TiSiC2 (P-4m2), (100) surface, 7.9 Å film by MS-PBEl -> electron affinity 3.6 eV
cubic yttrium oxide (No. 206), P_O, 1 out of 24 by r²SCAN+D3(BJ)-ATM (remark: doubtful) -> computed widest gap near the Fermi level 1.697 eV [experiment: undoped Y2O3 (Ia-3): band gap = 5.5 eV]
As2 N1 Ru2 Sr2 (No. 12), Sb_As, 1 out of 8 by PET-OMAD-S (machine-learned potential) -> substitution energy 0.6 eV
Au1 P1 Sr1 (No. 47), neutral Va_Sr (next to 4 Au and 8 P), periodic cell with 24 atoms by r2SCAN meta-GGA -> mean outward shift of the defect site's first shell of neighbours -0.004 Å, largest shift of a host atom 0.072 Å
GaNbO₄ (gallium niobate) (No. 30) by SevenNet-l3i5 (machine-learned potential) -> lowest optical phonon at the zone centre (negative if imaginary) 88.47 cm⁻¹
(100)-oriented Co1 Cr1 Pt2 surface (No. 139), d_slab = 3.7 Å by PBEsol+SOC (remark: not the ground state) -> work function 4.9 eV
güggenite (MgCu₂O₃), Ir_Mg, 1 out of 8 by r2SCAN meta-GGA -> spin polarisation near the Fermi level -7.47 %
Al1 Ga1 S3 (No. 9) by r2SCAN meta-GGA -> volume 24 Å³ per atom
Zr2Nb3Fe (R-3m) by PET-OMat-S (machine-learned potential) -> shear modulus (Hill average) 51.78 GPa, Young's modulus (Hill average) 138.9 GPa, elastic constant C11 215.7 GPa, elastic constant C12 112.7 GPa, elastic constant C13 110.6 GPa, elastic constant C33 213.5 GPa
C4 Cr1 Mo4 Ta1 (No. 10) by r2SCAN meta-GGA -> mean distance from Ta to its 6 nearest neighbours 2.189 Å, mean distance from Cr to its 6 nearest neighbours 2.144 Å
(100)-oriented Hg2 Mg1 Te5 Zn2 surface (No. 119), d_slab = 6.7 Å by HSE06 hybrid DFT -> mean distance to the nearest neighbour 2.698 Å, distance between the film's outermost nuclei 4.997 Å, shortest distance between two atoms 2.618 Å
(110)-oriented Al1 Ca2 Sr1 surface (No. 123), d_slab = 10.7 Å by vdW-DF3-opt2 -> work function 3.0 eV
ScInZnSe3 (P21/m), (010) surface, 3.9 Å film by r2SCAN meta-GGA -> surface energy 0.3 J/m²
F1 H5 Rb2 Si1 (No. 107) by r2SCAN meta-GGA -> volume 15 Å³ per atom
(010)-oriented Pd2 Sn1 surface (No. 62), d_slab = 8.7 Å by HSE06 hybrid DFT -> work function 4.6 eV
Cd8 Se1 Te7 (No. 25) by TASK (remark: doubtful) -> refractive index at 589 nm 2.733, refractive index at 193 nm 1.748, extinction coefficient at 193 nm 1.676